Simulation summary

formula	symmetry	method	density of states within about 0.2 eV of the Fermi energy [states/eV per atom]	average Fermi velocity [10⁵ m/s]
PtCu3	Pm-3m	PBEsol+SOC	0.501	5.225